Computed values

| formula | system | theory | remark | area share of the (-111) faces [%] | area share of the (111) faces [%] | area share of the (001) faces [%] | area share of the (100) faces [%] | area share of the (010) faces [%] | area share of the (-101) faces [%] |
|---|---|---|---|---|---|---|---|---|---|
| Wulff shape of monoclinic (P21/c) Hf0.5Zr0.5O2 | with water at a chemical potential of -1.5 eV from a free molecule's energy at 0 K, built from the faces (-101), (-111), (001), (010), (011), (100), (101), (110), (111) | r²SCAN+rVV10 | not checked against measurements | 31 | 23 | 10 | 6 | 6 | 3 |
| Wulff shape of monoclinic (P21/c) HfO2 | with water at a chemical potential of -1.5 eV from a free molecule's energy at 0 K, built from the faces (-101), (-111), (001), (010), (011), (100), (101), (110), (111) | r²SCAN+rVV10 | not checked against measurements | 29 | 20 | 10 | 6 | 7 | 4 |